Calculated properties

crystal  space group  system  theory  remark  result
BiOSe  I4/mmm, No. 139  -  hybrid DFT (HSE06)  -  formation energy -0.75 eV per atom
Hf₂Ir  I4/mmm, No. 139  -  DFT (r2SCAN)  -  resistivity times mean free path, ρλ (in the basal plane) 16.38 10⁻¹⁶ Ω m²; resistivity times mean free path, ρλ (along c) 12.79 10⁻¹⁶ Ω m²
AuIn₂La₃  P4/mmm, No. 123  -  HSE12  -  lowest optical phonon at the zone centre (negative if imaginary) 49.68 cm⁻¹
F₈InPd₂  C2/m, No. 12  uniaxial strain ε = -0.5% along [010]  optB88-vdW  -  density of states within about 0.4 eV of the Fermi level 0.241 states/eV per atom
Cu₃NiP₆Pd₂  R-3, No. 148  -  PBEsol+DMFT  -  largest lasting moment of a d shell in the paramagnet 0.029 μB; largest instantaneous moment of a d shell 1.021 μB; mass enhancement of the quasiparticles 1.028
1T-Se₂Ti  -  uniaxial strain ε = +2.4% along [11-20]  DFT (r2SCAN)  -  density of states within about 0.2 eV of the Fermi level 0.224 states/eV per atom; mean Fermi velocity 3.023 10⁵ m/s
CGe₄Si  P3m1, No. 156  uniaxial strain ε = +1.5% along [1-100]  DFT (LDA)  -  volume 18.0 Å³ per atom
BiAlTe3  P21/m  -  DFT (r2SCAN)  -  formation energy -0.33 eV per atom
NbRuZr  I4mm, No. 107  -  mBEEF  -  density of states within about 0.2 eV of the Fermi level 0.398 states/eV per atom; mean Fermi velocity 5.974 10⁵ m/s
AuTiZn₂  Fm-3m, No. 225  -  hybrid DFT (HSE06)  without LO-TO splitting  highest zone-center phonon frequency 241 cm⁻¹
CuRuSn  P4/nmm, No. 129  -  hybrid DFT (HSE06)  without LO-TO splitting  highest zone-center phonon frequency 235 cm⁻¹
Cu₅Sr  F-43m, No. 216  -  r2SCAN+SOC  -  density of states within about 0.4 eV of the Fermi level 0.477 states/eV per atom